First-principles data

Crystal; Case; Theory; Remark; Optical permittivity along a; Optical permittivity along b; Optical permittivity along c
anatase (TiO2)_8 containing 1 substitutional Si at Ti positions; (001) film at -2% biaxial strain, space group P2, the ideal anatase cell's axes a ≤ b; LDA; the same calculation in PBEsol on the r2SCAN+rVV10 structure missed its lab check; 6.32; 6.32; 5.94